First-principles data

TM run on lithium magnesium platinum arsenide LiMgPtAs (F4̄3m), keeping the LiMgPtSb lattice finished: calculated band gap E_g = 0.00 eV
HSE06 hybrid DFT run on LaAuZn2Si (Imm2), on the lattice of LaAuZn2Ge finished: calculated band gap E_g = 0.00 eV
HSE06 hybrid DFT run on sodium rhodium telluride NaRhTe₂ (P3̄m1) finished: calculated band gap E_g = 0.73 eV
HISS run on lead zinc selenide PbZnSe₂ (P6₃mc) finished: calculated band gap E_g = 1.57 eV
DFT (PBEsol) run on NaMgAsO₄ (I4̄) finished: calculated band gap E_g = 3.89 eV
HISS+SOC run on fluorite calcium fluoride finished: calculated band gap E_g = 10.57 eV [observed: band gap = 12.6 eV]
GW (G0W0@r2SCAN) run on Sr2NBr (R3m) finished: calculated band gap E_g = 2.87 eV
HSE06 hybrid DFT run on calcium zinc gold nitride Ca₂ZnAuN (P4/mmm) finished: calculated band gap E_g = 0.00 eV